Formula; Symmetry; System; Method; Remark; γ_surf [J m⁻²]
Mo2CSi; No. 31; (100) surface plane, 4.5 Å thick film; SevenNet-0 (machine-learned potential); -; 2.44
tetragonal lanthanum carbide; No. 139; (001) surface plane, 6.5 Å thick film; r2SCAN; -; 0.87
CuO; P42/mmc; (101) surface, 7.7 Å film; PBEsol; -; 0.97
ordered Ta0.25Nb0.75; No. 225; (110) surface plane, 7.0 Å thick film; PBEsol; doubtful: it includes the strain energy of another functional's geometry; 2.42